{"formula": "Pb(OH)₂⁺ + OH + 2e⁻ channel in electron ionization of gas-phase Pb(OH)₃", "xc": "B2GP-PLYP-D3(BJ)//ωB97X-D3(BJ)", "remark": "not checked against measurements", "thermochemical threshold at 0 K [eV]": 10.37}
{"formula": "dissociative electron attachment to gas-phase TaClBr₂ yielding Br⁻ and TaClBr", "xc": "B2GP-PLYP-D3(BJ)//ωB97X-D3(BJ)", "remark": "not checked against measurements; a ground state's spin is unsure", "thermochemical threshold at 0 K [eV]": 0.90}